Simulation summary

Within HSE06-D3(BJ)//r2SCAN+rVV10, the reaction Ge-O-H* + SiH3(NiPr2) → Ge-O-SiH3* + HNiPr2 (next cycle's ligand exchange; following O-H* + GeCl4 → O-GeCl3* + HCl and then O-GeCl3* + H2O → O-GeCl2(OH)* + HCl and then O-GeCl2(OH)* + H2O → O-GeCl(OH)2* + HCl and then O-GeCl(OH)2* + H2O → O-Ge(OH)3* + HCl; the grafted Ge is bonded to one O of the surface) on α-cristobalite SiO2(101) with a single-silanol density of 4.9 nm⁻² (1.63 nm² supercell) is found to have a computed gap of the thin slab with its surface states (before the step) of 7.57 eV, a highest occupied level of the slab (before the step, relative to vacuum) of -9.00 eV, a lowest unoccupied level of the slab (before the step, relative to vacuum) of -1.44 eV, a computed gap of the thin slab with its surface states (after the step, with any gaseous product gone) of 7.19 eV, a highest occupied level of the slab (after the step, with any gaseous product gone, relative to vacuum) of -8.83 eV and a lowest unoccupied level of the slab (after the step, with any gaseous product gone, relative to vacuum) of -1.65 eV.
Within r2SCAN+rVV10, the reaction Mg-O + HF → Mg-F + H-O of one molecule with one Mg-O bond in MgAl2O4 with an amorphous structure (one representative bond (d = 2.09 Å), attacked Mg with 4 O neighbours, leaving O with 2 Al and 2 Mg neighbours at 84°, 102°, 129° to the bond, no molecule present) (remark: a learned potential made the glass) is found to have a Bader charge of the attacked Mg of 1.69 e and a Bader charge of the leaving O of -1.66 e.
Zn(Zr) in baddeleyite (zirconium oxide) (charge -1, spin 1/2, about C1 symmetry, nucleus: Zr with 7 O at 2.08 to 2.20 Å, 2.08 Å from the atom with the most spin) was studied in r2SCAN on HSE06 geometries (remark: this charge is never the stable one; the isotropic part is numerically unsure by about 3 MHz; the isotropic part lacks core polarization; in a test radical the isotropic part was over 25% off the all-electron value), where its isotropic ⁹¹Zr hyperfine coupling a equals 12.9 MHz.
Sb on Zn's site in ZnInGaO4 (space group R3m) (ordered model, charge +3, no free-carrier scattering, 1e20 defects/cm³) was studied in r2SCAN + T-matrix and Boltzmann transport (remark: this method missed its lab check on dopants that give free carriers; the defect's scattering is probably a little low; the real, disordered material conducts heat much less well), where its mean phonon-defect scattering rate (0.5 THz) equals 0.052 ns⁻¹.